First-principles data

| Compound | Symmetry | Case | Method | Remark | Result |
|---|---|---|---|---|---|
| (101)-oriented α-cristobalite SiO<sub>2</sub> with a single-silanol surface concentration of 4.9 × 10¹⁴ cm⁻² | - | O atom (in C3H9O3Si; bonded to O and C; accepting an H bond from O) of the adsorbed product of the step O-SiMe3* + O3 → O-SiMe2(OOOMe)* (earlier: SiMe3(NMe2) binds at O-H and loses NMe2 as HNMe2), surface coverage 0.61 nm⁻² | r2SCAN ΔSCF on r2SCAN+rVV10 geometries | not checked against measurements; the product may have lower forms; less sure, as electrons probably drifted into a level that the hole pulls down | O 1s XPS chemical shift referenced to the O-bonded O atom of gas-phase O<sub>3</sub> -1.58 eV; final-state part of ΔBE(O 1s) vs. O bonded to O in O<sub>3</sub>(g) -1.57 eV |
| (111)-oriented TiN terminated by a full monolayer of fluorine instead of the next plane of nitrogen | - | reaction F* + HfCl4 → Cl* + HfFCl3, supercell area of 0.93 nm² | rev-vdW-DF2//r2SCAN+rVV10 | not checked against measurements | reaction energy with the products still adsorbed, referenced to the separated reactants -0.57 eV; ΔE<sub>rxn</sub> (separated reactants → separated products) -0.32 eV; desorption energy of the gaseous by-product 0.25 eV |
| an isolated pair of neutral Mg and Ni atoms | - | lowest electronic state found, head-on collision, by centre-of-mass energy | scalar-relativistic ωB97M-V | not checked against measurements | closest-approach distance at 1 eV 1.860 Å; closest-approach distance at 3 eV 1.650 Å; closest-approach distance at 10 eV 1.364 Å; closest-approach distance at 30 eV 1.115 Å; closest-approach distance at 100 eV 0.870 Å; closest-approach distance at 300 eV 0.648 Å |
| low-density a-InGaZnO<sub>4</sub> model with ρ = 4.75 g·cm⁻³ | - | O atom (bonded to 2 In, 1 Ga and 1 Zn; 2.91 Å from the defect) at an O vacancy (charge 0; the missing O was bonded to 3 In and 1 Ga; nearest metals In at 1.6 Å, In at 2.2 Å, In at 2.5 Å, Ga at 2.6 Å and Zn at 3.4 Å) | r2SCAN | such values missed their lab check; a learned potential made the glass | oxygen-17 quadrupolar coupling C_Q 1.00 MHz; asymmetry parameter η of the electric field gradient tensor 0.64 |
| the gas-phase dissociation Zn(EtCp) → Zn + EtCp | - | - | ωB97M-V//ωB97X-D3(BJ) | not checked against measurements | bond dissociation energy at 0 K 0.55 eV |
| gaseous tris(isopropylcyclopentadienyl)lanthanum (La(iPrCp)3) | - | C atom (bonded to H and 3 C; one of 3 alike), isolated-molecule calculation | r2SCAN on r2SCAN+rVV10 geometries | - | net Bader charge of the carbon atom in the ground state 0.10 e; Bader atomic charge q(C) in the core-hole final state, hole charge counted -1.04 e; spread of the C 1s initial-state shifts across like atoms (highest minus lowest) 0.19 eV |
| Ba-doped polar orthorhombic HfO<sub>2</sub> (Pca2₁) with Ba on 6.25% of cation sites and charge-compensating vacancies on 3.12% of O sites | - | film orientation (001), biaxial strain +2%, alloy model: one Hf<sub>30</sub>Ba<sub>2</sub>O<sub>62</sub> SQS, domain state: single, tensor axes: 1 = long axis, 3 = P direction from the fluorite reference | r2SCAN+rVV10 | not checked against measurements | piezoelectric coefficient e<sub>33</sub> -2.12 C/m2; piezoelectric coefficient e<sub>31</sub> -3.05 C/m2; piezoelectric coefficient e<sub>32</sub> -2.31 C/m2; piezoelectric coefficient e<sub>15</sub> -0.81 C/m2; piezoelectric coefficient e<sub>24</sub> 0.16 C/m2 |
| non-crystalline In–Ga–Zn oxide with [In]:[Ga]:[Zn] = 3:1:1 | - | O atom (bonded to 3 In and 1 Zn at 2.03 to 2.27 Å), melt-quench model no. 3, without defects | LAK on r2SCAN geometries | such values missed their lab check; a learned potential made the glass | oxygen-17 quadrupolar coupling C_Q 3.03 MHz |
| threefold-coordinated Si atom (two Si neighbors, one O neighbor, one dangling bond) near the substrate interface in Si(001)/SiO<sub>2</sub>/HfO<sub>2</sub> model 2 | - | 0.6 Å below the upper SiO<sub>2</sub>/Si(001) interface (interface 1), in the Si | HSE06 | one site in one model | total spin moment in charge state 0 1 Bohr magnetons; closest-neighbor bond length of the Si atom, to O, charge state 0 1.653 Å; IAO charge on the silicon atom (q = 0) 0.52 e; maximum Hirshfeld spin moment on a single atom (Si), charge state 0 0.59 Bohr magnetons |
| substitutional N on the B site (N_B) in freestanding monolayer h-BN | - | - | r2SCAN+rVV10 | such values missed their lab check | ε(+/0) − E<sub>v</sub> 0.77 eV; ε(+1/0) − E<sub>vac</sub> -5.27 eV; acceptor ionization energy (0/−) 5.00 eV; ε(0/-1) − E<sub>vac</sub> -1.04 eV |
| isolated neutral Ar–Te atom pair | - | lowest electronic state located, positive if the negative end points away from Te | scalar-relativistic r2SCAN | - | dipole moment at a separation of 0.6 Å -2.51 D; dipole moment at a separation of 0.7 Å -0.59 D; dipole moment at a separation of 0.8 Å 0.23 D; dipole moment at a separation of 0.9 Å -1.55 D; dipole moment at a separation of 1 Å -3.75 D; dipole moment at a separation of 1.1 Å -4.25 D |
| a free-standing (001) film of 8 cation layers cut from tetragonal (P42/nmc) HfO2 | - | indexed on a 3.6 × 3.6 × 5.2 Å cell, in-plane lattice relaxed, with areas as cut, bare | r2SCAN+rVV10 | not checked against measurements; the film left that phase as it relaxed, and what it became depends on the search | average metal–oxygen bond distance for surface O bonded to 2 cations 1.97 Å; average q<sub>Bader</sub> of surface O bound to 2 cations -1.24 e; average metal–oxygen bond distance for surface O bonded to 4 cations 2.20 Å; average q<sub>Bader</sub> of surface O bound to 4 cations -1.36 e |
| HMe-amd adsorbed on Al/Ir-terminated IrAl(110) | - | HMe-amd: N,N'-dimethylacetamidine | optB88-vdW//rev-vdW-DF2 | the same calculation in rev-vdW-DF2 missed its lab check on binding energies | harmonic free energy of adsorption at 10 Pa and 200 °C -0.08 eV; harmonic free energy of adsorption at 10 Pa and 300 °C 0.25 eV; harmonic free energy of adsorption at 10 Pa and 400 °C 0.58 eV |
| orthorhombic La<sub>3</sub>Pd<sub>5</sub>Si | Imma | r²SCAN meta-GGA geometry, axes labelled b, c, a from longest to shortest | PBEsol + Boltzmann transport with a constant mean free path | the same calculation in r2SCAN missed its lab check | ordinary Hall coefficient for B ∥ a and ω<sub>cτ</sub> ≪ 1 at 295 K (R<sub>H</sub> < 0 for electrons) -1.32 ×10⁻¹⁰ m³/C; ordinary R<sub>H</sub> at 295 K (H ∥ b, low-field limit, negative if electron-like) -3.52 ×10⁻¹⁰ m³/C; low-field ordinary Hall coefficient R<sub>H</sub> at 295 K for B ∥ c -2.61 ×10⁻¹⁰ m³/C; orientationally averaged weak-field ordinary Hall coefficient at 295 K -2.49 ×10⁻¹⁰ m³/C |
| HF(ads) on Mo(111) | - | - | r2SCAN+rVV10//rev-vdW-DF2 | the same calculation in rev-vdW-DF2 missed its lab check on binding energies | harmonic free energy of adsorption at 10 Pa and 200 °C 0.33 eV; harmonic free energy of adsorption at 10 Pa and 300 °C 0.53 eV; harmonic free energy of adsorption at 10 Pa and 400 °C 0.73 eV |
| HfZrO4 | Pc | Si on Hf's site next to interstitial O, an ordered alloy, in its lowest form at each charge | r2SCAN | not checked against measurements | lowest principal value of the force dipole tensor at defect charge q = 0 (positive when it dilates the crystal) -1.6 eV; intermediate principal elastic dipole component, charge 0 (sign convention: positive = expansive) 5.2 eV; largest principal value of the elastic dipole tensor in charge state 0 (positive for lattice expansion) 14.2 eV |
| Si monovacancy near the interface between SiO<sub>2</sub> and Si(110) | - | site with 4 bonded Si neighbours, 6.7 Å into Si from interface 1 | r2SCAN | one site in one model; a nearby site is lower; a lower state of another sort isn't counted; the same calculation in HSE06 missed its lab check | E(-1/-2) − E<sub>V</sub>, with E<sub>V</sub> of Si 0.68 eV |
| diamond cubic Si | - | Fe interstitial defect (Fe<sub>i</sub>) | HSE06 | a lower state may be missing; this method missed its lab check on levels | zero-phonon transition energy for hole capture by the q = 0 defect 0.70 eV; Franck-Condon shift d<sub>FC</sub> for capture of a hole by a center of charge 0 0.11 eV; average phonon energy for hole capture in charge state 0 40 meV; lower bound to the Huang-Rhys S factor for hole capture at a centre in charge state 0 2.6; classical nonradiative hole-trapping barrier (defect charge 0 before capture) 0.84 eV; photoluminescence peak energy for radiative recombination of a valence-band hole with the defect in charge state 0 0.60 eV |
| breakup of surface-bound CH<sub>3</sub>OH into surface-bound CH<sub>2</sub>OH and H fragments on (021)-oriented, Si-terminated C49 TiSi<sub>2</sub> (crystal axes chosen so that a < c < b) | - | - | RPBE//rev-vdW-DF2 | not checked against measurements | ΔE<sub>r</sub> (each adsorbed species calculated separately) -0.25 eV |
| amorphous Si3N4 with 4.3 NH2 and 4.3 NH per nm² | - | reaction [C5H7O2]* + HfCl4 → Cl* + [C5H7O2]HfCl3 at a full inhibitor layer of acetylacetone (enol) (bound by Hacac + NH2* → C5H7O2* + NH3; 3.4 per nm²), 1.16 nm² cell, gas at 10 Pa | transition-state theory on r2SCAN+rVV10 | not checked against measurements; its edge-sharing tetrahedra may be unusually reactive; one patch of a glass that a learned potential made; the slab has a lower form; with estimated vibrations | log10(A / s⁻¹) for the reaction from the adsorbed state at 250 °C 13.1; log10 of the first-order rate constant for reaction of the adsorbed species, in s⁻¹, at 250 °C -18.2 |
| dissociative attachment of a free electron to SO<sub>2</sub>H<sub>2</sub> (gas phase, products HSO<sub>2</sub>⁻ and H) | - | - | r2SCAN-D4//ωB97X-D3(BJ) | not checked against measurements | 0 K thermochemical limit for the reaction 0.46 eV |
| gaseous CoOCl | - | name: chlorooxocobalt | ωB97M-V//ωB97X-D3(BJ) | not checked against measurements | EA_v 2.91 eV; electron affinity (adiabatic) 2.94 eV; vertical detachment energy (VDE) of the anion 3.03 eV |
| gaseous Zr(NMe2)3(OtBu) | - | - | PBE0-D3(BJ) | - | magnitude of the dipole moment 0.48 D; HOMO energy level -5.86 eV; calculated ε<sub>LUMO</sub> − ε<sub>HOMO</sub> 5.53 eV; E<sub>ZPE</sub> 967.5 kJ mol⁻¹; standard absolute molar entropy, 298 K 673 J/(mol K); strongest infrared absorption peak, harmonic wavenumber 2962 cm⁻¹ |
| non-crystalline In–Ga–Zn oxide with [In]:[Ga]:[Zn] = 10:1:1 | - | Zn atom (bonded to 4 O at 1.89 to 2.04 Å), melt-quench model no. 4, without defects | LAK on r2SCAN geometries | such values missed their lab check; a learned potential made the glass | C_Q (e²qQ/h) of ⁶⁷Zn -19.1 MHz |